{"compound": "α-cristobalite SiO2(101) with 4.9 single silanols per nm²", "system": "reaction Y-O-H* + TiCl4 → Y-O-TiCl3* + HCl (next cycle's ligand exchange; following O-H* + YCp3 → O-Y(C5H5)2* + CpH and then O-Y(C5H5)2* + H2O → O-Y(C5H5)(OH)* + CpH and then O-Y(C5H5)(OH)* + H2O → O-Y(OH)2* + CpH; the grafted Y is bonded to three O and one OH of the surface), 1.63 nm² cell", "method": "transition-state theory on HSE06-D3(BJ)//r2SCAN+rVV10", "remark": "r2SCAN+rVV10 missed its lab check on barriers; a surface group had already gained or lost an atom, unlike in the equation; the products lie above the transition state; the starting fragment isn't quite the equation's", "log10(kf/s⁻¹) at 100 °C starting from the adsorbed pre-reaction complex": 2.8, "log10(kf/s⁻¹) at 200 °C starting from the adsorbed pre-reaction complex": 4.9, "log10(kf/s⁻¹) at 300 °C starting from the adsorbed pre-reaction complex": 6.3, "log10(kf/s⁻¹) at 400 °C starting from the adsorbed pre-reaction complex": 7.3}